{"formula": "bare Ru(0001)", "case": "reaction MoO2Cl2 → MoO2Cl* + Cl* at a full inhibitor layer of acetic acid (bound by AcOH → C2H3O2* + ½ H2; 7.6 per nm²), less one molecule per cell,, 1.57 nm² cell", "xc": "r2SCAN+rVV10", "remark": "not checked against measurements", "reaction energy from the separated reactants to the adsorbed products [eV]": -0.90}
{"formula": "MoI(a) → Mo(a) + I(a) dissociation step on the Mo(321) facet", "xc": "rev-vdW-DF2", "remark": "this method puts whole depositions too far uphill", "ΔEr (each adsorbed species calculated separately) [eV]": 0.09}
{"formula": "a-SiO₂ (4.1 OH/nm²)", "case": "reaction O-H* + Hf(NMe2)4 → O-Hf(NMe2)3* + HNMe2 (Hf(NMe2)4 = tetrakis(dimethylamido)hafnium) at a full inhibitor layer of dichlorodimethylsilane (bound by SiMe2Cl2 + H* → SiC2H6Cl* + HCl; 2.8 per nm²), less one molecule per cell,, 1.45 nm² surface unit cell", "xc": "ωB97M-V//r2SCAN+rVV10", "remark": "not checked against measurements; one patch of a glass that a learned potential made; the slab has a lower form", "reaction energy from the separated reactants to the adsorbed products [eV]": -2.13, "overall reaction energy, separated reactants to separated products [eV]": -1.37}